Calculated properties

## MnP-type NiSi in Pnma, Al on Si's site
DFT (r2SCAN) results
remark: not checked against measurements
minimum principal component of the elastic dipole tensor (positive = expansive): 1.4 eV
intermediate eigenvalue of the elastic dipole tensor (positive for lattice expansion): 1.8 eV
largest principal value of the elastic dipole tensor (positive for lattice expansion): 2.2 eV